Calculated properties

compound  case  functional  change in the cation's energy on relaxing from the neutral's geometry [eV]
gaseous CuCp  name: (cyclopentadienyl)copper  ωB97M-V//ωB97X-D3(BJ)  -0.10